Computed values

Q: What does LDA give for zinc-blende indium monophosphide?
A: The theoretical electronic band gap is 0.22 eV.
In the lab, InP (F-43m) shows a band gap of 1.34 eV (298 K).

Q: What does PBE give for HfGeSi₂O₈ (space group Pm, no. 6) (+3% biaxial strain in the (010) plane, other dimensions held)?
A: The theoretical electronic band gap is 1.66 eV.

Task: estimate the HSE06@PBE result for paraelectric lithium metatantalate (+3% biaxial strain in the (0001) plane).
Answer: theoretical electronic band gap 4.99 eV
Measurements on unstrained LiTaO3 (R3c) find a band gap of 4.8 eV.

Q: What does HSE06 give for Al2PAs (space group R3m)?
A: The theoretical electronic band gap is 2.06 eV.